Simulation summary

| formula | symmetry | case | functional | electron affinity [eV] |
|---|---|---|---|---|
| KIO2F2 (potassium difluoroiodate) | Pca2_1, no. 29 | (100) surface plane, 4.1 Å thick layer | mBEEF | 2.7 |
| BiSO3F | P2_1/m, no. 11 | (010) surface plane, 10.6 Å thick layer | HSE06 hybrid DFT | 3.0 |